Within transition-state theory on rev-vdW-DF2//r2SCAN+rVV10, the reaction Si4H10(g) → Si2H5* + Si2H5* (dissociative adsorption; the two halves go to the two atoms of one dimer) at whichever two nearby dimer atoms give the lowest path (bare Si and bare Si) on adsorbate-free Si(001)-(2×1) (surface supercell of 2.36 nm²) (remark: r2SCAN+rVV10 missed its lab check on barriers) is found to have a log10 of the number of barrier crossings per second per free site from the gas at 1 Torr, 400 °C of 2.5, a log10 of the number of barrier crossings per second per free site from the gas at 1 Torr, 600 °C of 1.7, a log10 of the number of barrier crossings per second per free site from the gas at 1 Torr, 800 °C of 1.3, a log10 of the number of barrier crossings per second per free site from the gas at 1 Torr, 1000 °C of 1.0, a log10(k/s⁻¹) from the adsorbed state at 400 °C of 9.3 and a log10(k/s⁻¹) from the adsorbed state at 600 °C of 9.9. the gas-phase ligand exchange Ir(acac)3 + BH3 → IrH(acac)2 + BH2OC(CH3)(CHC(CH3)(O)) (acac: acetylacetonate) was studied in transition-state theory with Eckart tunneling on ωB97M-V//ωB97X-D3(BJ) (remark: not checked against measurements), where its log10 of the bimolecular rate constant in cm³/(molecule·s) at 100 °C (high-pressure limit) equals -16.6, its log10 of the bimolecular rate constant in cm³/(molecule·s) at 200 °C (high-pressure limit) equals -15.9, its log10 of the bimolecular rate constant in cm³/(molecule·s) at 300 °C (high-pressure limit) equals -15.4 and its log10 of the bimolecular rate constant in cm³/(molecule·s) at 400 °C (high-pressure limit) equals -15.0. An O atom (bonded to 2 In and 1 Ga at 1.81 to 2.15 Å) in amorphous In-Ga-O with In:Ga = 1:2 (defect-free, melt-quenched sample 6) was studied in HSE06 on r2SCAN geometries (remark: such values missed their lab check; a learned potential made the glass), where its ¹⁷O quadrupole coupling C_Q (eQV_zz/h) equals -4.25 MHz. Within r2SCAN+rVV10 on rescaled PBEsol geometries, atomic phosphorus adsorbed on the (111) surface of Cu [Fm-3m] (surface: vicinal (332) (unreconstructed), step: B (close-packed, triangular microfacet), terrace width: 11.7 Å, coverage: 1 P/7.6 Å of step, adsorption site: mid-terrace, coordination: 4 Cu_terrace) (remark: not checked against measurements) is found to have an E − E(most stable terrace site) of 0.07 eV. The recoil ejection of Hf(NH3) from the surface of aminated monoclinic HfO2(001), with 3.8 bridging NH2 and 3.8 bridging OH per nm², then modified (added HF: 0.9 per nm²) (kick along the outward normal to the group Hf(NH3) as a whole, which has 5 Hf-O and 1 Hf-F bonds to the surface and whose Hf lies 2.72 Å below the highest atom, 1.06 nm² cell at 0 K) was studied in RPBE on r2SCAN geometries (remark: not checked against measurements), where its energy to remove a neutral Hf(NH3) fragment to infinity without any relaxation equals 22.14 eV. Co_Zn in wurtzite ZnO [P6_3mc] (net magnetization 4 μB (q = +1), 3 μB (q = 0)) was studied in HSE06, where its ε(0/+) − E_v equals 1.10 eV and its E_c − ε(0/+) equals 1.45 eV. Within PBEsol on HSE06 geometries, F on O's site next to F on O's site in θ-Al2O3 [C2/m] (charge -1, spin 1/2, on the O site with 3 Al at a mean 1.83 Å and the O site with 3 Al at a mean 1.79 Å, about C1 symmetry, nucleus: Al with 2 O at 1.83 to 1.87 Å, 1 F at 1.98 Å and 1 Al at 2.46 Å, with the most spin) (remark: the sign means little, as η is near 1) is found to have a ²⁷Al nuclear quadrupole coupling constant (NQCC) of 18.0 MHz. Within rev-vdW-DF2, AlCl3 adsorbed on Al-terminated D023-ZrAl3(110) (remark: this method missed its lab check on binding energies) is found to have a Gibbs adsorption energy within the harmonic approximation at 200 °C and 10 Pa of -0.96 eV, a Gibbs adsorption energy within the harmonic approximation at 300 °C and 10 Pa of -0.71 eV and a Gibbs adsorption energy within the harmonic approximation at 400 °C and 10 Pa of -0.47 eV.